At the HSE06 level, N on O's site near the interface of amorphous HfO2 on amorphous InGa3Zn2O8 (6.4 Å into the amorphous InGa3Zn2O8 from interface 1, at a site bonded to 2 Ga + 1 In) (remark: one site in one model) shows a net spin moment (charge state 0) of 1 μB, a length of the N atom's shortest bond, to Ga (charge state 0) of 1.905 Å, an intrinsic atomic orbital (IAO) charge of the N atom (charge state 0) of -0.62 e and a largest Hirshfeld spin of one atom, on N (charge state 0) of 0.78 μB.